Simulation summary

At the r²SCAN level, a Ni dopant on a Mg site (Ni_{Mg}) in hexagonal MgB2 (substituted fraction x = 1/8) shows an a-axis lattice constant of 3.050 Å, a lattice constant c of 3.449 Å, a mean dopant–neighbour distance over the 12 closest atoms of 2.434 Å and a ΔV_atom/V_atom of -2.892 %. At the r²SCAN level, a Ge dopant on an Al site (Ge_{Al}) (site 3 of 3) in In4GaAl3Sb8 (Cm) (11.1% Ge substitution) shows an a-axis lattice constant of 14.88 Å, a lattice constant b of 4.522 Å, a lattice constant c of 15.59 Å, a mean dopant–neighbour distance over the 4 closest atoms of 2.724 Å and a ΔV_atom/V_atom of 0.612 %.